DFT results

## NaLiTe2 [P63/mmc, no. 194], biaxially strained by -0.75% in the (0001) plane
MACE-MPA-0 (machine-learned potential) results
E_strain: 0.582 meV atom⁻¹
average in-plane stress (tensile positive): -0.440 GPa

## Co2SbAsS2 [P21, no. 4], biaxially strained by +1.6% in the (001) plane
PET-MAD-S 1.6 (machine-learned potential) results
E_strain: 7.173 meV atom⁻¹
average in-plane stress (tensile positive): 4.488 GPa

## ZrPtS4 [P2/m, no. 10], +1.5% strain applied along the [010] axis
HSE03 results
remark: doubtful: it includes the strain energy of another functional's geometry
E_strain: 1.301 meV atom⁻¹

## cubic BaTiO3 [Pm-3m], +2.4% biaxial strain in the (111) plane
PBE+U results
E_strain: 15.67 meV atom⁻¹
average in-plane stress (tensile positive): 7.825 GPa

## FeMn2CSn [P4/mmm, no. 123], uniaxial ε_[100] = +3%, ε_⊥ = 0
CHGNet 0.3.0 (machine-learned potential) results
E_strain: 4.659 meV atom⁻¹
uniaxial tensile stress (negative in compression): 4.164 GPa

## LaNbO4 [I41/a], +2% biaxial strain in the (001) plane, other dimensions held
DFT-PBE results
E_strain: 8.998 meV atom⁻¹
average in-plane stress (tensile positive): 5.098 GPa

## Zn2SeTe [P3m1, no. 156], biaxially strained by -1.5% in the (11-20) plane
DFT-PBEsol results
E_strain: 4.075 meV atom⁻¹
average in-plane stress (tensile positive): -1.558 GPa

## HfZrS2Se2, sheet, -1% biaxial strain in its plane
DFT-PBE results
E_strain: 2.244 meV atom⁻¹
average in-plane stress (tensile positive): -0.917 N/m

## rutile TiO2, (001) biaxial strain, ε_∥ = +2.25%, ε_⊥ = 0
Buckingham (force field) results
E_strain: 16.36 meV atom⁻¹
average in-plane stress (tensile positive): 10.83 GPa

## WMo3S5Se3 [Pm, no. 6], under +2.25% shear between [010] and [001]
PET-OMat-S+D3(BJ) (machine-learned potential) results
E_strain: 0.456 meV atom⁻¹
tangential stress: 0.344 GPa

## Hg4Zn4S5Se3 [Cm, no. 8], +2% strain applied along the [100] axis
DFT-PBEsol results
E_strain: 1.865 meV atom⁻¹
uniaxial tensile stress (negative in compression): 1.318 GPa

## alpha-NaAlH4, biaxially strained by -1.5% in the (001) plane
PET-OMAD-S (machine-learned potential) results
E_strain: 0.807 meV atom⁻¹
average in-plane stress (tensile positive): -0.809 GPa

## WMoSe4 [P-6m2, no. 187], (0001) biaxial strain, ε_∥ = +3%, ε_⊥ = 0
PET-MAD-S 1.6+D3(BJ) (machine-learned potential) results
E_strain: 23.02 meV atom⁻¹
average in-plane stress (tensile positive): 5.665 GPa

## InGaAlAs3 [Imm2, no. 44], -0.5% strain applied along the [010] axis
DFT-PBE results
E_strain: 0.201 meV atom⁻¹
uniaxial tensile stress (negative in compression): -0.458 GPa

## sinoite (Si2N2O), biaxially strained by -1.5% in the (010) plane
PET-OMat-S+D3(BJ) (machine-learned potential) results
E_strain: 5.246 meV atom⁻¹
average in-plane stress (tensile positive): -4.687 GPa

## Ba2ZrSnO6 [P4/mmm, no. 123], (001) biaxial strain, ε_∥ = +1%, ε_⊥ = 0
PET-OMat-S+D3(BJ) (machine-learned potential) results
E_strain: 3.148 meV atom⁻¹
average in-plane stress (tensile positive): 3.353 GPa